| Compound | Symmetry | Method | Bulk modulus K [GPa] | experimental value |
|---|---|---|---|---|
| rhombohedral Ga4B3As7 | R3m | PET-OMAD-S (machine-learned potential) | 84 | - |
| trigonal Hg2Cd4SeTe5 | P3m1 | GGA-PBEsol | 42 | - |
| trigonal Hf2NbC3 | P-3m1 | GGA-PBEsol | 273 | - |
| inverse Heusler Ti2CoGe | - | GGA-PBEsol | 160 | - |
| monoclinic Ba4PI5 | C2/m | PET-OMat-S (machine-learned potential) | 11 | - |
| orthorhombic ordered In0.5Al0.5O | Pna2_1 | SevenNet-0 (machine-learned potential) | 39 | - |
| monoclinic Na3EuBi2S6 | C2/m | PET-OMat-S (machine-learned potential) | 40 | - |
| monoclinic Nb2Zr4B3C | C2 | GGA-PBEsol | 159 | - |
| Mg6ZnSi | Pm-3 | GGA-PBEsol | 46 | - |
| fluorite-type strontium difluoride | - | r²SCAN | 75 | bulk modulus = 74 GPa |
| tetragonal CaHgZn2Te4 | I-4 | GGA-PBEsol | 40 | - |
| hexagonal calcia (CaO) | P6_3/mmc | PET-OMAD-S (machine-learned potential) | 92 | CaO (rocksalt, Fm-3m): bulk modulus = 105.9 GPa |
| tetragonal Na2MgSiTe4 | I-42m | LDA+SOC | 27 | - |
| trigonal SrNiSeO6 | P312 | GGA-PBEsol | 116 | - |
| orthorhombic Al3P2As | Pmm2 | PET-OMAD-S (machine-learned potential) | 78 | - |
| tetragonal Al2TeSe4 | I4/m | GGA-PBEsol | 24 | - |
| tetragonal AcSBr | P4/nmm | vdW-DF2 | 44 | - |
| LiMgBO3 | P-1 | MACE-MPA-0+D3(BJ) (machine-learned potential) | 96 | - |
| rhombohedral RbScTe2 | R-3m | GGA-PBEsol | 33 | - |
| cubic MgNbCuNi | F-43m | GGA-PBEsol | 148 | - |
| tetragonal HfWNbC3 | I4mm | GGA-PBEsol | 315 | - |
| tetragonal LISe (LiInSe2) | P-4m2 | PET-MAD-S 1.6 (machine-learned potential) | 36 | - |
| monoclinic CaGa2SiPN3 | Cm | GGA-PBEsol | 130 | - |
| triclinic Ge3Se4O2 | P1 | SevenNet-0 (machine-learned potential) | 24 | - |